Computed values

Within r2SCAN, the (10-11) Au7Cd surface (P-6m2, hexagonal) is found to have a surface energy of 0.99 J/m². the (10-11) hcp Hf surface was studied in PBE, where its surface energy equals 1.77 J/m². the (100) La3Ga surface (Pm-3m, cubic) was studied in r2SCAN, where its surface energy equals 0.76 J/m². Within r2SCAN, the (110) ZrNbOs2 surface (Fm-3m, cubic) is found to have a surface energy of 1.91 J/m². Within r2SCAN, the (11-21) surface of SmMgIn (P-62m) is found to have a surface energy of 1.06 J/m². the (0001) CsRbBr surface (P3m1, trigonal) was studied in r2SCAN+rVV10, where its surface energy equals 0.17 J/m². the (110) YCo surface (Pm-3m, cubic) was studied in r2SCAN, where its surface energy equals 1.53 J/m². the (110) alpha-MoSi2 surface was studied in r2SCAN, where its surface energy equals 2.30 J/m².